Simulation summary

a single Zr adatom on bare CoSi2(111), ending in a Si-Co-Si trilayer; r²SCAN+rVV10; shortest adatom–Co bond length at the saddle point of the hop with the lowest activation energy: 2.25 angstrom; Δz from the clean surface's topmost atom, at the saddle point of the hop with the lowest activation energy: 1.47 angstrom; net atomic charge from Bader analysis at the saddle of the easiest hop: 1.29 e; magnitude of the adatom's Hirshfeld magnetic moment (spin only) at the easiest hop's transition state: 0.00 Bohr magnetons